{"compound": "Mg+Ta co-substituted ZrO2 with the tetragonal P42/nmc structure (cation-site fractions: 3.12% Mg, 6.25% Ta)", "system": "stress-free, one quasi-random Zr29Ta2MgO64 cell", "method": "PBEsol", "remark": "the same calculation in r2SCAN+rVV10 missed its lab check; functionals disagree widely", "⟨ε^S⟩, static relative permittivity": 66.0, "lowest principal static dielectric constant at constant strain": 20.3, "intermediate principal static dielectric constant (strain-clamped)": 76.8, "maximum principal static dielectric constant, strain-clamped": 101.0}
{"compound": "the gas-phase reaction Sn(CH2Ph)Cl3 → SnCl3 + CH2Ph", "method": "ωB97M(2)//PBE0-D3(BJ)", "bond dissociation enthalpy (BDE) at 298 K [kJ/mol]": 244.2}
{"compound": "F⁻ formation from gaseous MoF3Cl3 by electron-induced ion-pair dissociation, leaving MoF2Cl3⁺", "method": "B2GP-PLYP-D3(BJ)//ωB97X-D3(BJ)", "remark": "not checked against measurements", "Eth (thermochemical, 0 K) [eV]": 8.94}
{"compound": "bare W(110)", "system": "surface W atom (bonded to 10 W, and to Cl of the adsorbate; level with the adsorbate-free surface's top heavy atom; one of 3 alike) beside adsorbed atomic Cl, coverage 0.88 per nm²", "method": "r2SCAN on r2SCAN+rVV10 geometries", "ground-state Bader charge of W [e]": 0.10, "net Bader charge of the core-ionized tungsten atom, core-hole charge included [e]": -0.45, "highest minus lowest initial-state W 4f7/2 core-level shift (CLS) among like atoms [eV]": 0.05}
{"compound": "amorphous indium zinc oxide with an atomic In:Zn ratio of 1:2", "system": "O atom (bonded to 2 In and 2 Zn at 1.99 to 2.23 Å) (the lower in coupling of 2 such), defect-free, quenched sample 1", "method": "LAK on r2SCAN geometries", "remark": "such values missed their lab check; a learned potential made the glass", "¹⁷O C_Q [MHz]": -1.79}
{"compound": "slab model of the monoclinic HfO2 (100) surface (P21/c, free-standing, 6 cation layers)", "system": "at -1.5% biaxial strain, bare", "method": "r2SCAN+rVV10", "remark": "not checked against measurements; the k-mesh can miss a band edge", "average bulk-based EA of the two surfaces [eV]": 3.22}
{"compound": "I substituting for one Si atom at a depth of 6.1 Å in Si-terminated CoSi2(111)", "method": "RPBE on rescaled rev-vdW-DF2 geometries", "remark": "the same calculation in rev-vdW-DF2 missed its lab check on pure metals; the thin clean slab is slightly more stable with its upper planes slid", "substitutional formation energy E_f (μ_I from gaseous HI minus 1/2 H2, μ_Si from bulk solid Si) [eV]": 3.95}
{"compound": "intermediate in the aqueous cleavage of the Si-N bond of Si(NHSiH3)2(OH)-NHSiH3 (a cluster model of silicon nitride) by NH3", "system": "3 further explicit waters, etchant at 1 mol/L, associative path; at this point: adduct", "method": "B3LYP-D4/C-PCM", "Si–N distance to the leaving group [angstrom]": 2.080}
{"compound": "gas-phase dissociative electron attachment e⁻ + WO2(OMe)2 → WO(OMe)2 + O⁻", "method": "r2SCAN-D4//ωB97X-D3(BJ)", "remark": "not checked against measurements", "Eth (thermochemical, 0 K) [eV]": 5.81}
{"compound": "gas-phase reaction MoO2F2 → MoOF2 + O", "method": "rev-vdW-DF2//PBE0-D3(BJ)", "remark": "not checked against measurements", "reaction enthalpy at 298 K [kJ/mol]": 698.5}
{"compound": "second transition state in the aqueous oxidation of the Ge-Si bond of Ge(SiH3)(OH)2-SiH3 (a cluster model of SiGe) by H2O2", "system": "1 further explicit water, etchant at 1 mol/L, multistep oxidation; at this point: Ge-Si breaks", "method": "ωB97M-V/SMD//B3LYP-D4", "Ge-Si Wiberg bond order (bond to the leaving group)": 0.63, "q_IAO(central Ge) [e]": 0.66, "IAO partial charge of the leaving silicon atom [e]": 0.73}
{"compound": "densified glassy SiO2", "system": "one He atom", "method": "r2SCAN on r2SCAN+rVV10 geometries", "remark": "not checked against measurements; the glass is a bond-switching model", "median permeation barrier over 5 cells (highest point on the lowest-barrier path through the glass, relative to the free gas) [eV]": 0.54, "overall diffusion barrier along the optimal minimum-energy path (MEP) through the glass, referenced to the lowest-energy site (5-cell median) [eV]": 0.52}
{"compound": "Zn-substituted InAs (F-43m, 3.12% Zn occupancy on the In site, 5.6×10²⁰ cm⁻³)", "system": "periodic array of neutral dopants, at the undoped r2SCAN+rVV10 lattice, no spin-orbit coupling", "method": "TASK on r2SCAN geometries", "remark": "not checked against measurements", "valence-band shift ΔEv relative to the undoped crystal, aligned at the host cores [eV]": 0.056, "spectral weight retained by the valence band edge [%]": 99, "VBM weight on Zn [%]": 1.3, "host-core-aligned shift of the conduction band minimum (CBM) with doping [eV]": 0.059, "spectral weight retained by the conduction band edge [%]": 100, "Zn-projected weight of the conduction-band edge [%]": 1.3}
{"compound": "a Ga dangling bond (backed by three As) near the interface of HfO2 on GaAs(110)", "system": "0.9 Å into the GaAs from interface 1, the upper (110) face of GaAs against HfO2", "method": "HSE06", "remark": "one site in one model; this method missed its lab check", "isotropic HFCC (69Ga) of the atom with the largest spin population, charge state 0 [MHz]": 2035.5}
{"compound": "reaction of adsorbed NH3 with adsorbed O to give adsorbed NH2 and OH on the Si-terminated hexagonal MoSi2(10-11) surface", "method": "optB88-vdW//rev-vdW-DF2", "remark": "not checked against measurements", "reaction energy E_rxn, non-interacting separate adsorbates [eV]": -0.47}
{"compound": "amorphous In-Ga-Zn-O (In:Ga:Zn = 5:1:3)", "system": "O atom (bonded to 3 In and 1 Zn; 3.49 Å from the defect) at an O vacancy holding one H (charge -1; as H on metal; the missing O was bonded to 3 In and 1 Zn; nearest metals In at 1.9 Å, Zn at 2.3 Å, In at 2.3 Å, In at 2.5 Å and In at 3.7 Å)", "method": "r2SCAN", "remark": "not checked against measurements; a learned potential made the glass; it may ionize in a larger cell; metals trap two of the electrons, and in HSE06 such forms are almost never as stable as charge +1; without the cell's charged background, about 0.2 eV higher per unit of positive charge; with the core hole its sign may differ", "O 1s BE shift (initial state only) vs. mean O BE of the defect-free film [eV]": 0.07, "O 1s binding energy shift in the initial-state approximation, relative to the same atom without the defect [eV]": -0.13}